First-principles data

[r²SCAN] SrRuPF [P4/nmm, tetragonal], (100) face, 10.0 Å film: surface energy = 1.3 J/m²
[vdW-DF-C09] laurionite-type HPbOI, (010) face, 8.3 Å film: ionization energy = 5.3 eV
[HSE03] Ni2Ge3O8 [C2/m], (110) surface, 9.8 Å film: calculated band gap = 3.3 eV
[SevenNet-l3i5 (machine-learned potential)] L12-ordered Au₃Cu, Re_{Cu}, 1 in 8: substitution energy = 2.6 eV
[r²SCAN] Nb₂VWC₃ [R3m, rhombohedral], (112̄0) face, 7.7 Å film: density of states within about 0.2 eV of the Fermi level = 0.474 states/eV per atom
[PBEsol] MgMn2F6 [R-3], (10-11) surface, 9.2 Å film: largest spin moment on one atom = 4.232 μB
[vdW-DF-cx] V5W4Cr [P4/mmm], (101) surface, 11.8 Å film (remark: doubtful: it includes the strain energy of another functional's geometry): surface energy = 3.9 J/m²
[HSE06] Ti₅AlPb₂ [I4/mcm, tetragonal], (101) face, 9.3 Å film: calculated band gap = 0.0 eV
[r²SCAN] VWGe₄ [C2/m, monoclinic], (110) face, 6.1 Å film: density of states within about 0.2 eV of the Fermi level = 0.486 states/eV per atom
[mBEEF] Ca2SbAt [R-3m], neutral At vacancy, 28-atom cell: net spin moment of the cell = 1 μB, largest spin moment on one atom = 0.015 μB
[r²SCAN+rVV10] MgSc₆SnN₈ [P4̄2m, tetragonal]: calculated widest gap near the Fermi level = 2.286 eV, calculated gap between filled and empty levels = 2.286 eV
[r²SCAN] Ti₄ZnN₂ [Cmcm, orthorhombic], V_{N}⁰, 42-atom cell: density of states within about 0.4 eV of the Fermi level = 0.487 states/eV per atom